{"formula": "LaY", "sg": "R-3m", "case": "at 4 GPa", "xc": "RPBE", "remark": "doubtful: it includes the strain energy of another functional's geometry", "enthalpy difference with respect to the P-6m2 structure [meV/atom]": -44.98}